Compound, Symmetry, Case, Functional, Total magnetic moment per atom [μB/atom]
SrMn2BiO6 (strontium manganese bismuth oxide), I4mm, "-3.6% uniaxial strain along [100], other dimensions held", r2SCAN, 0.70